We ran WC on Ti2Mn (I4/mmm) and found that its density of states N(E) averaged over approximately E<sub>F</sub> ± 0.4 eV is 1.377 states/eV per atom.
When HfV<sub>3</sub> (P4/nmm) is calculated with PET-MAD-S 1.6 (machine-learned potential), the V/N is 16 Å3/atom.
When Ti6HfAl (P-6m2) (1 + 1 superlattice) is calculated with r2SCAN, the enthalpy of formation is -0.1 eV atom⁻¹.
When BaEuCu<sub>2</sub>Se<sub>2</sub>F<sub>2</sub> (P4mm) (1/1 superlattice) is calculated with HSE06, the magnetic moment is 0.9 μ_B/atom.
We ran LDA on NiIn2 (I4/mcm) (remark: doubtful: it includes the strain energy of another functional's geometry) and found that its enthalpy of formation is -0.2 eV atom⁻¹.
We ran HSE06 on LaBrClI (P-1) (2/2 superlattice) and found that its V/N is 32 Å3/atom.
When A15 V3Ga (Pm-3n) is calculated with PBEsol, the V/N is 13 Å3/atom.
When Zn<sub>2</sub>VS<sub>4</sub> (I-4) is calculated with r2SCAN, the magnetic moment is 0.1 μ_B/atom.